{"formula": "Zn4As2Se", "sg": "P-6m2", "xc": "r²SCAN", "density of states within about 0.2 eV of the Fermi level [states/eV per atom]": 0.047}
{"formula": "Li-Mg-Zn compound LiMg2Zn", "sg": "#225", "case": "lattice fixed to that of LiMg2Hg", "xc": "vdW-DF-C09", "density of states within about 0.2 eV of the Fermi level [states/eV per atom]": 0.252, "mean Fermi velocity [10⁵ m/s]": 11.23, "shear modulus (Hill average) [GPa]": 32.50, "Young's modulus (Hill average) [GPa]": 75.32, "elastic constant C11 [GPa]": 59.63, "elastic constant C12 [GPa]": 25.34}
{"formula": "IrIn", "sg": "Pm-3m", "case": "+1% biaxial strain in the (001) plane", "xc": "GGA-PBE", "density of states within about 0.2 eV of the Fermi level [states/eV per atom]": 0.564, "mean Fermi velocity [10⁵ m/s]": 3.463, "energy relative to the unstrained cell [meV/atom]": -1.495, "mean in-plane stress, positive in tension [GPa]": -0.384}
{"formula": "InBNAs", "sg": "#156", "case": "at p = 0.5 GPa", "xc": "GGA-PBEsol", "density of states within about 0.2 eV of the Fermi level [states/eV per atom]": 0.380}
{"formula": "Li-Cu-Zn compound LiCu2Zn", "sg": "#123", "xc": "r²SCAN", "density of states within about 0.2 eV of the Fermi level [states/eV per atom]": 0.278, "mean Fermi velocity [10⁵ m/s]": 10.81}
{"formula": "MoVC2", "sg": "Pmma", "xc": "vdW-DF-cx", "density of states within about 0.2 eV of the Fermi level [states/eV per atom]": 0.616}
{"formula": "Ta2Nb2AsP3", "sg": "Pmm2", "case": "+2.4% uniaxial strain along [100]", "xc": "r2SCAN+rVV10", "remark": "doubtful: the k-mesh, or the interpolation on it, may be too coarse", "density of states within about 0.2 eV of the Fermi level [states/eV per atom]": 0.107}
{"formula": "WNbN2Cl2", "sg": "#8", "case": "(100) biaxial strain, ε_∥ = +2.4%, ε_⊥ = 0", "xc": "vdW-DF-C09", "density of states within about 0.2 eV of the Fermi level [states/eV per atom]": 0.285, "energy relative to the unstrained cell [meV/atom]": 19.64, "mean in-plane stress, positive in tension [GPa]": 8.434}
{"formula": "MgSiN2", "sg": "#187", "case": "lattice fixed to that of MgGeN2", "xc": "MS2", "remark": "doubtful", "density of states within about 0.2 eV of the Fermi level [states/eV per atom]": 0.031}
{"formula": "La2TiFeO6 (lanthanum titanium iron oxide)", "sg": "#225", "xc": "GGA-PBE", "density of states within about 0.2 eV of the Fermi level [states/eV per atom]": 0.274, "spin polarisation near the Fermi level [%]": -99.95, "largest spin moment on one atom [μB]": 3.588}
{"formula": "TaAs", "sg": "P-6m2", "xc": "DFT-LDA", "density of states within about 0.2 eV of the Fermi level [states/eV per atom]": 0.143}
{"formula": "B2 TiCu", "sg": "Pm-3m", "case": "on the lattice of TiRu", "xc": "r2SCAN+rVV10", "density of states within about 0.2 eV of the Fermi level [states/eV per atom]": 0.549, "mean Fermi velocity [10⁵ m/s]": 3.988, "spin polarisation near the Fermi level [%]": -11.85, "largest spin moment on one atom [μB]": 0.660}
{"formula": "PdMnSi", "sg": "P-62m", "xc": "GGA-PBE", "density of states within about 0.2 eV of the Fermi level [states/eV per atom]": 0.686, "spin polarisation near the Fermi level [%]": -25.26, "largest spin moment on one atom [μB]": 2.466}
{"formula": "Li3SeS2", "sg": "#123", "xc": "GGA-PBEsol", "density of states within about 0.2 eV of the Fermi level [states/eV per atom]": 0.293}
{"formula": "WNbS4 (tungsten niobium sulfide)", "sg": "#187", "case": "+0.5% biaxial strain parallel to (0001)", "xc": "GFN1-xTB (tight binding)", "density of states within about 0.2 eV of the Fermi level [states/eV per atom]": 0.751, "energy relative to the unstrained cell [meV/atom]": 0.600, "mean in-plane stress, positive in tension [GPa]": 0.950}
{"formula": "Co2ZrSi2 (cobalt zirconium silicide)", "sg": "#139", "case": "-1.5% strain applied along the [110] axis", "xc": "DFT-LDA", "density of states within about 0.2 eV of the Fermi level [states/eV per atom]": 0.481, "energy relative to the unstrained cell [meV/atom]": 3.035, "uniaxial stress, positive in tension [GPa]": -5.434}
{"formula": "Ba-Gd compound BaGd", "sg": "#221", "case": "-2% biaxial strain parallel to (001)", "xc": "r²SCAN", "remark": "doubtful", "density of states within about 0.2 eV of the Fermi level [states/eV per atom]": 1.031, "spin polarisation near the Fermi level [%]": 2.38}
{"formula": "EuPdNiAs2 (europium palladium nickel arsenide)", "sg": "#129", "case": "lattice fixed to that of EuPdPtAs2", "xc": "GGA-PBE", "remark": "doubtful", "density of states within about 0.2 eV of the Fermi level [states/eV per atom]": 1.136, "spin polarisation near the Fermi level [%]": 51.30}
{"formula": "ZrSiTe", "sg": "#129", "xc": "GGA-PBE", "remark": "doubtful: it relaxed to a cell whose proportions differ from the given one's by over 8%", "density of states within about 0.2 eV of the Fermi level [states/eV per atom]": 0.250}
{"formula": "In4AlP2Sb3", "sg": "R3m", "case": "on the lattice of In4AlAs2Sb3", "xc": "r²SCAN", "remark": "doubtful", "density of states within about 0.2 eV of the Fermi level [states/eV per atom]": 0.023}
{"formula": "TaMoS3Se", "sg": "P3m1", "xc": "rev-vdW-DF2", "density of states within about 0.2 eV of the Fermi level [states/eV per atom]": 0.441}
{"formula": "ε-Ag3Sn", "sg": "Pmmn", "case": "+1.2% biaxial strain in the (001) plane", "xc": "GGA-PBEsol", "remark": "doubtful: the k-mesh, or the interpolation on it, may be too coarse", "density of states within about 0.2 eV of the Fermi level [states/eV per atom]": 0.243}
{"formula": "simple cubic As", "xc": "GGA-PBEsol", "remark": "doubtful", "density of states within about 0.2 eV of the Fermi level [states/eV per atom]": 0.423}
{"formula": "Mn6IrNiN2 (manganese iridium nickel nitride)", "sg": "#123", "xc": "GGA-PBE", "density of states within about 0.2 eV of the Fermi level [states/eV per atom]": 1.152}